* rhombohedral MgCdAl3InS8 (R3m, rhombohedral): WC (remark: doubtful: it includes the strain energy of another functional's geometry) energy of mixing ΔE_mix (reference states: MgCdIn4S8 and MgCdAl4S8, both in space group F-43m) 9.608 meV/atom